Sn$_{2}$PtSe$_{6}$ (tin platinum selenide) (space group #162), biaxially strained by +0.75% in the (0001) plane; DFT (LDA) (remark: without LO-TO splitting); highest zone-center phonon 230 cm-1
Nb2Ni3Co (space group R-3m); DFT-r2SCAN (remark: without LO-TO splitting); highest zone-center phonon 389 cm-1
Zr-V-Al-Ga compound Zr$_{4}$V$_{4}$Al$_{3}$Ga (space group #38); PET-OMAD-S (machine-learned potential) (remark: without LO-TO splitting); highest zone-center phonon 365 cm-1
SbGa$_{3}$NAs$_{3}$ (space group #6); DFT-PBEsol (remark: without LO-TO splitting); highest zone-center phonon 559 cm-1